First-principles data

amorphous InGaZnO4 with a low mass density of 5.24 g cm⁻³, O vacancy (charge +1; the missing O was bonded to 2 Ga and 2 Zn; nearest metals Ga at 1.7 Å, Ga at 1.9 Å, Zn at 2.5 Å, Zn at 3.3 Å and Zn at 3.7 Å); DFT-r2SCAN (remark: not checked against measurements; a learned potential made the glass; this form is never the stable one in HSE06); standard deviation σ of the entire In, Ga and H hyperfine pattern in ESR: 51.2 mT; rms width of the whole ESR spectrum from In, Ga and H hyperfine coupling with the dominant nucleus omitted: 31.0 mT; spin PR (fraction of the ~170-atom supercell): 0.049
O-precovered Ru(0001) (0.25 ML, hcp sites, 2×2), F atom (bonded to Ru of the surface) of intact adsorbed ClF3, surface coverage 0.99 nm⁻²; r²SCAN ΔSCF on r²SCAN+rVV10 geometries (remark: its lab check passed, but had no case like this; partly dissociated, with a bond stretched by over 18%; at best metastable, as a reacted form is lower); F 1s BE (vs. E_F, one-point calibration to experiment): 682.61 eV
clean α-Al2O3(0001), reacted AlEt3 (split into C2H5Al (on O) and 2 × C2H5 (on Al)), surface coverage 0.73 nm⁻²; r²SCAN on r²SCAN+rVV10 geometries (remark: other products may be lower); ΔE_vac relative to the adsorbate-free surface: 0.75 eV
methylated a-SiO2 (SiOCH model) with 2.8 Si-CH3 and 1.4 OH per nm², dicarbonyl(cyclopentadienyl)(ethyl)ruthenium adsorbed on a full inhibitor layer of acetic acid (bound by AcOH + OH* → C2H3O2* + H2O; 0.7 per nm²), supercell area 1.45 nm², p_gas = 10 Pa; transition-state theory on optB88-vdW//r²SCAN+rVV10 (remark: not checked against measurements; one patch of a glass that a learned potential made; the slab may have a lower form; with estimated vibrations); log₁₀ of the equilibrium fractional surface coverage of the undissociated molecule at 250 °C, reactions excluded: -7.7
gas-phase dissociative ionization e⁻ + BBr3(NCMe) → BBr3⁺ + MeCN + 2 e⁻, NCMe: acetonitrile; B2GP-PLYP-D3(BJ)//ωB97X-D3(BJ) (remark: not checked against measurements); 0 K thermochemical threshold energy: 10.81 eV
wurtzite-structure AlN containing 4.17 at.% strontium and 4.17 at.% silicon relative to total cations, zero stress, one Al44Sr2Si2N48 special quasirandom structure (SQS), single-domain; DFT-HSE06 (remark: not checked against measurements); second-order elastic constant C11: 372 GPa; second-order elastic constant C12: 136 GPa; second-order elastic constant C13: 110 GPa; second-order elastic constant C33: 359 GPa; second-order elastic constant C44: 111 GPa
surface reaction SiI3N(CH3)2_ads → N(CH3)2_ads + SiI3_ads on tetragonal MoSi2(112), Si termination; rev-vdW-DF2 (remark: not checked against measurements); reaction energy E_rxn, non-interacting separate adsorbates: -1.10 eV
N on S's site in free-standing monolayer MoS2 (2H) under 2% biaxial compression; DFT-HSE06 (remark: such values missed their lab check); E(0/1+) - E_VBM: -0.21 eV; E_CBM - E(0/1+): 2.71 eV; (+1/0) charge transition level relative to the vacuum level: -6.49 eV; E(1−/0) - E_VBM: 1.03 eV; E_CBM - E(1−/0): 1.47 eV; (0/-1) charge transition level relative to the vacuum level: -5.25 eV
V-doped monoclinic HfO2 (P21/c) with 12.5% of cation sites doped and charge-compensating cation vacancies on 3.12% of cation sites, σ = 0, single SQS configuration, Hf27V4O64; r²SCAN+rVV10; Born effective charge Z* of V (average): 5.08 e; Born effective charge Z* of Hf (average): 5.24 e; Born effective charge Z* of O (average): -2.53 e
Ga-Zn-O in the amorphous phase (Ga:Zn at. ratio 1:5), O atom (bonded to 4 Zn; 3.24 Å from the defect) at interstitial H (charge -1; as a hydroxyl; nearest metals Zn at 2.3 Å, Zn at 2.4 Å, Ga at 2.5 Å, Zn at 2.5 Å and Zn at 2.6 Å); HSE06 on r²SCAN geometries (remark: such values missed their lab check; a learned potential made the glass; it may ionize in a larger cell; metals trap two of the electrons, and in HSE06 such forms are almost never as stable as charge +1; includes a lasting rearrangement of the glass; the sign means little, as η is near 1); nuclear quadrupole coupling constant C_Q of ¹⁷O: -1.92 MHz
the gas-phase dissociative electron attachment e⁻ + La(SH) → La + SH⁻; ωB97M-V//ωB97X-D3(BJ) (remark: not checked against measurements; spin-contaminated; an atom's spin-orbit lowering may be too small); 0 K thermochemical threshold energy: 1.53 eV
clean W(110), O atom (in CO; bonded to C, and to W of the surface) of reacted CO2 (split into CO (on W) and O (on W)), surface coverage 0.88 nm⁻²; PBEsol ΔSCF on r²SCAN+rVV10 geometries (remark: not checked against measurements; other products may be lower); ΔE_B(O 1s) relative to C-bonded O in CO2 gas with the surface's pre-adsorption work function added: -5.29 eV
gas-phase bond fission of GeBrI3 yielding GeI3 + Br; ωB97M-V//ωB97X-D3(BJ) (remark: not checked against measurements); dissociation energy at 0 K: 2.85 eV
gaseous GaCl2H in the saturated vapor over solid Ga2Cl4H2, molecular crystal, sp. gr. C2/c, Z(primitive) = 2; r²SCAN+rVV10//rev-vdW-DF2 (remark: the same calculation in rev-vdW-DF2 missed its lab check on differences between like compounds; melting and decomposition are ignored; a very soft mode may overstate the entropy and pressure); mole fraction x at the 1 Torr vapor-pressure temperature: 0.00075
h-BN (monolayer, free-standing), defect: Bi_B; DFT-HSE06 (remark: such values missed their lab check); E(1−/0) - E_VBM: 5.31 eV; (0/-1) charge transition level relative to the vacuum level: -1.25 eV
phosphorus–molybdenum neutral-atom pair in isolation, pair energy minus the sum of the isolated-atom energies, lowest state found; scalar-relativistic ωB97M-V (remark: not checked against measurements); interaction energy at a separation of 1.8 Å: -1.340 eV; interaction energy at a separation of 2 Å: -2.759 eV
In-Zn-O in the amorphous phase (In:Zn at. ratio 2:1), O atom (bonded to 2 In and 2 Zn at 2.04 to 2.22 Å), melt-quench model no. 1, without defects; DFT-r2SCAN (remark: such values missed their lab check; a learned potential made the glass); nuclear quadrupole coupling constant C_Q of ¹⁷O: 3.60 MHz; quadrupolar asymmetry parameter η_Q: 0.45
Sr-doped m-ZrO2 (P21/c), 3.12 cat% Sr, with 1.56% compensating O vacancies, polar-phase (001) in-plane lattice, ε_∥ = +2%, this phase in its lowest-energy epitaxial orientation, single quasirandom Zr31SrO63 supercell; r²SCAN+rVV10 (remark: not checked against measurements); average clamped static dielectric constant: 19.7; static relative permittivity perpendicular to the film, strain fixed, long and twofold axes in-plane: 22.1; average ion-clamped dielectric constant ε_∞: 4.80; minimum principal value of the static relative permittivity tensor at fixed strain: 16.7; intermediate principal component of the static permittivity tensor (clamped): 20.3; highest principal static k value at fixed strain: 22.2
ZrNi2Al5 (space group I4/mmm); r²SCAN + Boltzmann transport with electron-phonon scattering (remark: this method missed its lab check); phonon-limited electrical resistivity along a at 295 K: 10.9 μΩ cm; electrical resistivity due to phonon scattering at 295 K, current along c: 25.1 μΩ cm; phonon-limited resistivity 3/Tr(σ) at 295 K: 13.5 μΩ cm; electron mean free path λ at 295 K, from the ρλ product and the phonon-limited resistivity: 12.6 nm
short-circuited HfN(111)/GaN(0001)/HfN(111) capacitor with a wurtzite film and Hf-terminated electrodes, 8 cation planes thick, rock-salt HfN strained to fit the film, single domain, planes counted from the interface that the polarization points away from; r²SCAN+rVV10 (remark: not checked against measurements; an interface reacted); cation ⟨q_Bader⟩ in cation layer 7: 1.36 e; cation ⟨q_Bader⟩ in cation layer 8: 0.24 e
gaseous GeCpCl3, name: trichloro(cyclopentadienyl)germane; r²SCAN-D4//ωB97X-D3(BJ) (remark: not checked against measurements); ionization energy without geometry relaxation: 8.73 eV; ionization energy (adiabatic): 8.35 eV; vertical electron affinity EA_v: 0.56 eV; adiabatic electron affinity (EA_a): 1.64 eV; negative-ion vertical detachment energy: 3.12 eV
the gas-phase dissociation CH2tBu → tBu + CH2, parent molecule: neopentyl radical; PBE0-D3(BJ)//ωB97X-D3(BJ) (remark: not checked against measurements); dissociation energy at 0 K: 3.90 eV
layer of atomic H on the Cu(111) surface, 15.8 H/nm²; r²SCAN+rVV10 on rescaled rev-vdW-DF2 geometries (remark: the same calculation in rev-vdW-DF2 missed its lab check on pure metals); mean adsorption energy per H atom (H taken from gaseous ½ H2, negative if exothermic): -0.26 eV
N(ads) on bare InP(110), atomic adsorption, coverage of 0.68 nm⁻²; HSE06-D3//r²SCAN+rVV10 (remark: the same calculation in r2SCAN+rVV10 missed its lab check; a bond of the surface opens); adsorption energy (negative if bound): -3.13 eV; adsorption energy relative to ½ N2: 1.77 eV